Q: What does PET-MAD-S 1.6 (machine-learned potential) give for NaAsSeTe (space group R3m, No. 160)?
A: The shear modulus (Hill average) is 13.49 GPa, the Young's modulus (Hill average) is 36.05 GPa, the elastic constant C11 is 61.83 GPa, the elastic constant C12 is 34.86 GPa, the elastic constant C13 is 21.93 GPa and the elastic constant C33 is 52.60 GPa.

Q: What does LDA give for Au$_{3}$K$_{2}$ (space group Immm, No. 71) (ε$_{biax}$ = +3.6% in the (001) plane)?
A: The density of states within about 0.2 eV of the Fermi level is 0.203 states/eV per atom, the energy relative to the unstrained cell is 29.11 meV/atom and the mean in-plane stress, positive in tension is 4.680 GPa.

Task: estimate the r2SCAN result for HfTiV2O8 (space group Pm).
Answer: density of states within about 0.4 eV of the Fermi level 0.128 states/eV per atom, spin polarisation near the Fermi level 99.00 % and largest spin moment on one atom 1.070 μB

Task: estimate the rigid-ion Morse (force field) result for Zn$_{3}$Mg$_{2}$O$_{5}$ (space group I-4m2, No. 119).
Answer: volume 11.8 Å³ per atom

Q: What does PBE+D4 give for Cd$_{4}$SbB$_{3}$O$_{10}$ (space group Cm, No. 8)?
A: The hole mass (harmonic mean over directions) is 2.507 m_e.

Q: What does PBEsol give for Pb$_{2}$YKO$_{6}$ (space group I-42m, No. 121)?
A: The formation energy is -1.63 eV per atom.

Q: What does r2SCAN give for Sn$_{8}$ZnNi (space group C222, No. 21) ((100)-plane biaxial strain: +1.5%, cell clamped out of plane)?
A: The density of states within about 0.2 eV of the Fermi level is 0.470 states/eV per atom.

Task: estimate the PBEsol result for Al (space group Fm-3m) (remark: doubtful).
Answer: elastic constant C12 64.28 GPa and Poisson's ratio (Hill average) 0.325
In experiments on it, the C12 is 62.2 GPa (fcc, single crystal, 298 K) and the Poisson's ratio is 0.34 (face-centered cubic).

Q: What does LDA give for AlInO$_{3}$ (space group P6$_{3}$/mmc, No. 194) (ε$_{biax}$ = +2% in the (10-10) plane)?
A: The volume is 10.9 Å³ per atom.

Task: estimate the PET-OMat-S (machine-learned potential) result for AlV$_{2}$ (space group P4$_{2}$/mnm, No. 136).
Answer: shear modulus (Hill average) 64.73 GPa, Young's modulus (Hill average) 169.3 GPa, elastic constant C11 251.2 GPa, elastic constant C12 106.2 GPa, elastic constant C13 98.94 GPa and elastic constant C33 216.0 GPa

Q: What does PBE give for Ti$_{4}$AlC$_{2}$Sn (space group P-6m2, No. 187)?
A: The volume is 14.6 Å³ per atom.

Task: estimate the PBE result for CuO (space group P4$_{2}$/mmc, No. 131) (ε$_{biax}$ = +1.5% in the (001) plane).
Answer: lattice constant a 2.988 Å, lattice constant c 5.110 Å, density 5.790 g/cm³, mean distance to the nearest neighbour 1.966 Å, shortest distance from O to its first shell of neighbours 1.966 Å and longest distance from O to its first shell of neighbours 1.966 Å
In experiments on unstrained CuO (tenorite, C2/c), the density is 6.4 g/cm³.

Task: estimate the SevenNet-l3i5 (machine-learned potential) result for NbLiSO (space group P222$_{1}$, No. 17) (remark: doubtful: it relaxed to a cell whose proportions differ from the given one's by over 8%).
Answer: volume 15.7 Å³ per atom

Task: estimate the WC result for Cd$_{3}$ZnBe$_{2}$Se$_{6}$ (space group P1, No. 1).
Answer: electron effective mass 0.12 electron masses

Q: What does MACE-MPA-0 (machine-learned potential) give for GaInAsSb (space group P3m1, No. 156) (ε$_{biax}$ = -3.6% in the (0001) plane)?
A: The energy relative to the unstrained cell is 22.94 meV/atom and the mean in-plane stress, positive in tension is -3.424 GPa.

Q: What does r2SCAN+D3(BJ)-ATM give for cubic Rb$_{2}$Se (ε$_{biax}$ = +1.6% in the (110) plane)?
A: The energy relative to the unstrained cell is 1.694 meV/atom and the mean in-plane stress, positive in tension is 0.393 GPa.

Task: estimate the PBE result for Cr$_{3}$MoO$_{8}$ (space group Cmmm, No. 65).
Answer: longest distance from O to its first shell of neighbours 1.983 Å

Task: estimate the PBE+U result for HgFeV3O10 (space group C2/m).
Answer: largest spin moment on one atom 3.680 μB

Q: What does vdW-DF-cx give for Mo$_{2}$S$_{3}$Se (space group P3m1, No. 156)?
A: The hole mass (harmonic mean over directions) is 0.828 m_e.

Task: estimate the r2SCAN result for TiWGe$_{2}$ (space group Pmm2, No. 25).
Answer: density of states within about 0.2 eV of the Fermi level 0.386 states/eV per atom and mean Fermi velocity 6.206 10⁵ m/s

Task: estimate the PBE result for CaTe (space group P6$_{3}$/mmc, No. 194).
Answer: calculated smallest direct gap 2.426 eV

Task: estimate the PBE+D3(BJ) result for AlBNAs (space group P-6m2, No. 187).
Answer: volume 14.9 Å³ per atom

Task: estimate the SCAN result for Mn3NiN (space group Pm-3m) (remark: doubtful).
Answer: formation energy -0.31 eV per atom

Q: What does PBE+D3(BJ) give for Mo$_{2}$S$_{2}$SeTe (space group P3m1, No. 156) (-1% [0001] uniaxial strain)?
A: The volume is 19.2 Å³ per atom.